Computed values

| Compound | Case | Theory | Remark | Initial-state contribution to the Ga 1s binding energy shift from the average over Ga atoms in the defect-free film [eV] | Initial-state gallium 1s core-electron binding energy minus that of the same atom without the defect [eV] |
|---|---|---|---|---|---|
| amorphous InGaZnO4 | Ga atom (with a share of the trapped electrons; neighbours O at 1.86, 1.89 and 1.96 Å; nearest metal In at 2.74 Å; 2.82 Å from the defect) at interstitial H (charge -1; as a hydroxyl; nearest metals Ga at 2.5 Å, Ga at 2.7 Å, In at 2.7 Å, Zn at 2.7 Å and Ga at 2.8 Å) | r²SCAN | not checked against measurements; a learned potential made the glass; it may ionize in a larger cell; metals trap two of the electrons, and in HSE06 such forms are almost never as stable as charge +1; includes a lasting rearrangement of the glass; without the cell's charged background, about 0.2 eV higher per unit of positive charge; with the core hole its sign may differ | -0.03 | -0.07 |
| amorphous Ga2O3 | Ga atom (bonded to 5 O; to 4 O without the defect; 3.90 Å from the defect) at an O vacancy (charge +2; the missing O was bonded to 3 Ga; nearest metals Ga at 2.1 Å, Ga at 2.4 Å, Ga at 3.0 Å, Ga at 3.2 Å and Ga at 3.5 Å) | r²SCAN | not checked against measurements; a learned potential made the glass; the structure isn't a minimum in HSE06; includes a lasting rearrangement of the glass; without the cell's charged background, about 0.2 eV higher per unit of positive charge; with the core hole its sign may differ | 0.16 | 0.23 |
| amorphous In-Ga-Zn oxide (In:Ga:Zn = 1:3:2) | Ga atom (bonded to 4 O; 3.70 Å from the defect) at an O vacancy (charge 0; the missing O was bonded to 1 In, 1 Ga and 2 Zn; nearest metals Ga at 1.5 Å, Zn at 1.5 Å, Zn at 2.3 Å, In at 2.7 Å and Ga at 3.4 Å) | r²SCAN | not checked against measurements; a learned potential made the glass; with the core hole its sign may differ | 0.28 | -0.07 |
| amorphous indium gallium oxide with an atomic In:Ga ratio of 1:1 | Ga atom (bonded to 5 O; 3.88 Å from the defect) at an O vacancy (charge +2; the missing O was bonded to 1 In and 2 Ga; nearest metals Ga at 1.8 Å, In at 2.3 Å, Ga at 2.7 Å, Ga at 2.8 Å and In at 3.2 Å) | r²SCAN | not checked against measurements; a learned potential made the glass; includes a lasting rearrangement of the glass; without the cell's charged background, about 0.2 eV higher per unit of positive charge; with the core hole its sign may differ | -0.14 | -0.05 |